Computed values

- InGeGaTe3 [No. 156], neutral point defect V_Te (next to 3 Ga and 3 Ge), 24-atom cell, from the pure elements: DFT-PBEsol E_f 1.72 eV
- (110)-oriented SrN surface [No. 12], 9.0 Å film: DFT (LDA) electronic DOS in a window of about ±0.2 eV centered on the Fermi energy 0.852 states/eV per atom